First-principles data

According to r2SCAN, Ca substituting for Rb in RbBr (Immm) (under +3% of biaxial strain in the (110) plane, 1 in 16) (remark: doubtful) has a net spin magnetisation per cell of 0.088 Bohr magnetons and a maximum local spin moment of 0.001 Bohr magnetons.
According to TPSS, the Va$_{Ta}$ (q = 0) defect in sulvanite-type Cu$_{3}$TaSe$_{4}$ (P$\bar{4}$3m, no. 215) (32-atom supercell) has a net spin magnetisation per cell of 1 Bohr magnetons and a maximum local spin moment of 0.113 Bohr magnetons.
At the rVV10 level, the Sb$_{Te}$ defect (site 4 of 5) in monoclinic Mo2 S1 Se2 Te5 W2 (Cm, no. 8) (1-in-10 replacement) (remark: doubtful) shows a net spin magnetisation per cell of 0.360 Bohr magnetons and a maximum local spin moment of 0.050 Bohr magnetons.
At the AM05 level, the Y$_{Ba}$ defect in cubic BaCl$_{2}$ (Fm$\bar{3}$m, no. 225) (1-in-8 replacement) shows a net spin magnetisation per cell of 0.996 Bohr magnetons and a maximum local spin moment of 0.623 Bohr magnetons.
According to PBEsol, the Va$_{N}$ (q = 0) defect in willemite-II Si$_{3}$N$_{4}$ (28-atom supercell) has a net spin magnetisation per cell of 1 Bohr magnetons and a maximum local spin moment of 0.044 Bohr magnetons.
At the PBE+D3 level, a neutral Ga vacancy (site 1 of 3) in Ga3AlAs4 (P3m1) (32-atom cell) (remark: doubtful) shows a net spin magnetisation per cell of 0.085 Bohr magnetons and a maximum local spin moment of 0.015 Bohr magnetons.
At the PBE level, the Va$_{Sc}$ (q = 0) defect (site 1 of 2) in rhombohedral scandium gallium aluminum oxide (Sc$_{2}$GaAlO$_{6}$) (R3, no. 146) (40-atom supercell) shows a net spin magnetisation per cell of 3 Bohr magnetons and a maximum local spin moment of 0.422 Bohr magnetons.
At the PBE level, the Mg$_{W}$ (q = 0) defect (4-fold site) in monoclinic cadmium magnesium tungsten oxide (CdMgW$_{2}$O$_{8}$) (P2, no. 3) (24-atom supercell) shows a net spin magnetisation per cell of 4 Bohr magnetons.
At the PBEsol level, Mn substituting for Sc in a sheet of ScBiSb2Se6 (1 in 4) shows a net spin magnetisation per cell of 4 Bohr magnetons and a maximum local spin moment of 3.516 Bohr magnetons.
At the PBEsol level, a neutral Ti vacancy (site 1 of 2) in CuFeTi2O6 (R3) (40-atom cell) (remark: doubtful) shows a net spin magnetisation per cell of 16 Bohr magnetons.
At the TPSS level, a neutral N interstitial in beta-Ge3N4 (P63/m) (28-atom cell) shows a net spin magnetisation per cell of 1 Bohr magnetons and a maximum local spin moment of 0.323 Bohr magnetons.
According to PBEsol, the P$_{C}$ defect (site 5 of 5) in trigonal C5 Hf2 Si3 (P3m1, no. 156) (1-in-15 replacement) (remark: doubtful: the moment doesn't fit the electron count, so bands are partly filled on this k-mesh) has a net spin magnetisation per cell of 0.682 Bohr magnetons and a maximum local spin moment of 0.051 Bohr magnetons.
At the PBEsol level, the Ge$_{Al}$ defect (6-fold site) in andalusite (Al$_{2}$SiO$_{5}$) (1-in-8 replacement) (remark: doubtful) shows a net spin magnetisation per cell of 0.499 Bohr magnetons and a maximum local spin moment of 0.183 Bohr magnetons.
At the PBE+D3(BJ) level, the P$_{Te}$ defect in rhombohedral Cr1 Si1 Te3 (R$\bar{3}$, no. 148) (1-in-18 replacement) shows a net spin magnetisation per cell of 17 Bohr magnetons and a maximum local spin moment of 2.965 Bohr magnetons.
At the PBE level, Sb substituting for Si (site 3 of 5) in SnSi5 (P3m1) (1 in 20) (remark: doubtful) shows a net spin magnetisation per cell of 0.323 Bohr magnetons and a maximum local spin moment of 0.008 Bohr magnetons.
At the PBE level, the Ga$_{Mg}$ defect (site 1 of 3) in tetragonal magnesium zinc oxide (Mg$_{5}$Zn$_{2}$O$_{7}$) (I4/mmm, no. 139) (10% Ga-doped) (remark: doubtful) shows a net spin magnetisation per cell of 0.119 Bohr magnetons and a maximum local spin moment of 0.049 Bohr magnetons.
At the r²SCAN0 level, the Mg$_{In}$ defect in trigonal indium gallium aluminum phosphide (InGaAlP$_{3}$) (P3m1, no. 156) ((0001) biaxial strain ε$_{∥}$ = +1% (ordered-cell indexing), 1 of 4 sublattice sites) (remark: doubtful) shows a net spin magnetisation per cell of 0.000 Bohr magnetons and a maximum local spin moment of 0.000 Bohr magnetons.
At the revPBE+D3 level, Se substituting for Cl in K2ClBr (R-3m) (25% Se) shows a net spin magnetisation per cell of 1 Bohr magnetons and a maximum local spin moment of 0.897 Bohr magnetons.
At the PBEsol level, the I$_{Se}$ defect (site 2 of 3) in a sheet of Mo2 S5 Se3 W2 (16.7% I-doped) (remark: doubtful: the cell may not be fully relaxed) shows a net spin magnetisation per cell of 0.333 Bohr magnetons and a maximum local spin moment of 0.153 Bohr magnetons.
According to PBE+D3(BJ), the Va$_{Ga}$ (q = 0) defect (site 1 of 2) in 3R-GaSe (28-atom supercell) (remark: doubtful) has a net spin magnetisation per cell of 0.235 Bohr magnetons and a maximum local spin moment of 0.028 Bohr magnetons.
At the PBEsol level, the Va$_{K}$ (q = 0) defect (site 1 of 2) in orthorhombic potassium tantalum niobium oxide (K$_{3}$TaNb$_{2}$O$_{9}$) (Amm2, no. 38) (30-atom supercell) (remark: doubtful) shows a net spin magnetisation per cell of 0.199 Bohr magnetons and a maximum local spin moment of 0.019 Bohr magnetons.
At the PBE+U level, Cl substituting for O (next to 1 Fe and 3 In) in In2MnFeO6 (P-6m2) (16.7% Cl) (remark: not the ground state) shows a net spin magnetisation per cell of 9.312 Bohr magnetons and a maximum local spin moment of 4.304 Bohr magnetons.
According to PBE, the Va$_{Fe}$ (q = 0) defect in barium monoferrite (BaFe$_{2}$S$_{4}$) (28-atom supercell) has a net spin magnetisation per cell of 2 Bohr magnetons and a maximum local spin moment of 2.580 Bohr magnetons.
At the revPBE level, the In$_{Hf}$ defect (site 1 of 2) in monoclinic hafnium zirconium titanium oxide (Hf$_{2}$ZrTiO$_{8}$) (Pm, no. 6) (1-in-4 replacement) shows a net spin magnetisation per cell of 1 Bohr magnetons and a maximum local spin moment of 0.350 Bohr magnetons.
According to PBEsol, N substituting for S (site 4 of 4) in MgS (P63mc) (1 in 24) has a net spin magnetisation per cell of 1 Bohr magnetons and a maximum local spin moment of 0.449 Bohr magnetons.
According to r2SCAN, Nb substituting for Zr in BaSrZr2O6 (I-42m) (1 in 8) (remark: doubtful: the moment doesn't fit the electron count, so bands are partly filled on this k-mesh) has a net spin magnetisation per cell of 0.633 Bohr magnetons and a maximum local spin moment of 0.218 Bohr magnetons.
According to r2SCAN, N substituting for O (next to 1 Ti) in Pb2ZrTiO6 (P4mm) (16.7% N) has a net spin magnetisation per cell of 1 Bohr magnetons and a maximum local spin moment of 0.580 Bohr magnetons.
At the PBE level, the N$_{i}$ (q = 0) defect in monoclinic yttrium scandium aluminum nitride (Y$_{2}$Sc$_{3}$AlN$_{6}$) (C2/m, no. 12) (36-atom supercell) (remark: doubtful) shows a net spin magnetisation per cell of 1 Bohr magnetons and a maximum local spin moment of 0.143 Bohr magnetons.
According to HSEsol, the P$_{Se}$ defect in hexagonal Al2 Se1 Te1 (P6$_{3}$mc, no. 186) (1-in-8 replacement) (remark: doubtful) has a net spin magnetisation per cell of 0.500 Bohr magnetons and a maximum local spin moment of 0.107 Bohr magnetons.
According to rev-vdW-DF2, the Va$_{S}$ (q = 0) defect in trigonal Mo1 S1 Te3 W1 (P3m1, no. 156) (+2.4% biaxial strain in the (0001) plane of the ordered structure, 24-atom supercell) (remark: doubtful) has a net spin magnetisation per cell of 0.126 Bohr magnetons and a maximum local spin moment of 0.041 Bohr magnetons.
According to r2SCAN, the Bi$_{Sn}$ defect in orthorhombic O8 Si3 Sn1 (Immm, no. 71) (1-in-4 replacement) has a net spin magnetisation per cell of 1 Bohr magnetons and a maximum local spin moment of 0.153 Bohr magnetons.
At the r2SCAN level, the Va$_{Mn}$ (q = 0) defect in orthorhombic rubidium manganese sulfide (Rb$_{2}$MnS$_{2}$) (Ibam, no. 72) (30-atom supercell) (remark: not the ground state) shows a net spin magnetisation per cell of 23 Bohr magnetons and a maximum local spin moment of 4.132 Bohr magnetons.